- bare a-HfO$_2$ modified by 2:1 Cl-for-O replacement (0.8/nm²), recoil ejection of HfCl from the surface, outward kick normal to the surface on all of HfCl including shared ligands, 5 Hf-O and 1 Cl-Hf bonds to the surface, Hf 1.50 Å below the highest atom, A = 1.19 nm², T = 0 K: r2SCAN (remark: not checked against measurements; a learned potential made the glass) unrelaxed removal energy of neutral HfCl (all atoms fixed) 20.54 eV
- H-terminated Si(111) (one H per surface Si) after addition of 1.7 HF per nm², recoil ejection of F from the surface, primary knock-on atom F, 0.10 Å deeper than the outermost atom, 1 F–Si bond to the slab, directed along the normal toward vacuum, 1.15 nm² cell, 0 K: RPBE on r2SCAN geometries (remark: the same calculation in r2SCAN missed its lab check on differences between elements' cohesive energies) vertical dissociation energy for removing a neutral fluorine atom at fixed geometry 6.29 eV